Simulation summary

Q: What does r2SCAN ΔSCF on r2SCAN+rVV10 geometries give for a C atom (in C6H18Cl2GeSbSi2; bonded to 3 H and Si; one of 6 alike) of the adsorbed product of the step O-GeCl3* + Sb(SiMe3)3 → O-GeCl2(Sb(SiMe3)2)* + SiMe3Cl (earlier: GeCl4 binds at O-H and loses Cl as HCl) on hydroxylated α-cristobalite SiO$_{2}$(101) (single silanols, 4.9 OH/nm²) (adsorbate coverage of 0.61 per nm²) (remark: not checked against measurements; the product may have lower forms)?
A: The initial-state part of the C 1s shift (relative to C bonded to 3 H and Si in gaseous Sb(SiMe3)3) is 0.61 eV.